Q: What does LAK on r2SCAN geometries give for an O atom (neighbours Ga at 1.81 Å (which has 4 O), Zn at 1.99 Å (4 O), In at 2.04 Å (3 O); 2.85 Å from the defect) at an O vacancy holding one H (charge 0; as H on metal; the missing O was bonded to 2 In and 1 Ga; nearest metals Ga at 1.7 Å, In at 1.9 Å, Ga at 3.3 Å, In at 3.4 Å and Zn at 3.7 Å) in a-InGaZnO₄ (low density, 4.75 g/cc) (remark: not checked against measurements; a learned potential made the glass; this form is never the stable one in HSE06)?
A: The isotropic component of the ¹⁷O hyperfine tensor is -66.8 MHz, the principal value of A(¹⁷O) with the smallest magnitude is -52.2 MHz, the ¹⁷O hyperfine principal value (intermediate in magnitude) is -52.7 MHz and the largest-magnitude ¹⁷O A-tensor principal component is -95.6 MHz.